According to r2SCAN-L, WMo2Ni in R-3m (at the lattice parameters of NbMo2Ni) has a DOS near E_F (about ±0.2 eV) of 0.973 states/eV per atom and a mean magnitude of the group velocity on the Fermi surface of 4.069 10⁵ m/s.
According to r²SCAN, ThCu2As2 in P-3m1 (remark: doubtful: the cell is unstable against strain in DFT) has a shear modulus (VRH average) of 20.92 GPa, an E_VRH of 58.74 GPa, a C11 of 187.1 GPa, a C12 of 57.15 GPa, a C13 of 60.97 GPa and a C33 of 183.5 GPa.
According to GGA-PBEsol, an isolated sheet of vanadium(III) chloride has a calculated E_gap of 0.0 eV.
At the r²SCAN level, SmFe2C2 in I4/mmm ((100) biaxial strain, ε = +1.5%) (remark: doubtful) shows a net spin moment of 0.9 Bohr magnetons per atom.
At the r²SCAN level, Ga3AlN2As2 in Pm shows a formation energy from the elements of -0.4 eV/atom.
At the PET-MAD-S 1.6 (machine-learned potential) level, Au5Li4 in I4/mmm shows a bulk elastic modulus of 66 GPa.
At the PBEsol+DMFT level, NbPt3Se6Te2 in P3m1 shows a highest long-lived on-site d-electron moment in the paramagnetic (PM) phase of 0.427 μB, a largest unscreened (instantaneous) d-shell local moment of 1.773 μB and a m*/m_band of 1.190.
At the SOGGA level, Zr4TaN4 in I4/m shows a reflectance at 589 nm of 62.35 %, an index of refraction n for 589 nm light of 2.820, an extinction coefficient k at 589 nm of 3.920, an index of refraction n for 193 nm light of 2.263 and an extinction coefficient k at 193 nm of 1.667.
At the PET-OMat-S (machine-learned potential) level, LaMn7O12 in Im-3 (pressurized to 2 GPa) shows a mean atomic volume of 11 Å3/atom.
According to PET-MAD-S 1.6 (machine-learned potential), AuIn2 in Pnma (-3% biaxial strain in the (001) plane) has a strain energy of 9.252 meV/atom and a mean biaxial stress (tension positive) of -2.327 GPa.
According to GGA-PBEsol, BaMoWO6 in P-31c has a DOS near E_F (about ±0.4 eV) of 0.386 states/eV per atom, a spin polarization P close to the Fermi level of 78.70 %, a maximum local spin moment of 1.402 μB and an E − E(P312 ordering) of 0.093 meV/atom.
According to HSE, GdYIn2Al4 in P4/mmm has a calculated E_gap of 0.0 eV.
At the HSE level, AlAu3O6 in C2/m (uniaxially strained by +0.5% along [010]) shows a length of lattice vector b of 6.131 Å, a cell parameter along the c axis of 4.404 Å, a mass per unit volume of 9.675 g/cm³, an average nearest-neighbor distance of 1.930 Å, a shortest center-to-vertex distance in the Al coordination polyhedron of 1.894 Å and a maximum distance from Al to its first-shell neighbors of 1.954 Å.
According to MACE-MPA-0 (machine-learned potential), Co3Au3In2 in Pm has a mean atomic volume of 16 Å3/atom.
At the SevenNet-l3i5 (machine-learned potential) level, CdNi2Al in P4/mmm (remark: without LO-TO splitting) shows an ω_max(Γ) of 290 1/cm.
According to GGA-PBEsol, zinc-blende cadmium sulfide in F-43m has a mass per unit volume of 4.835 g/cm³, an average nearest-neighbor distance of 2.526 Å, an a of 5.833 Å and a smallest separation between any cadmium atom and another atom of 2.526 Å. Experiment gives it a density of 4.82 g/cm³ (cubic) and a = 5.818 Å (β (cubic)).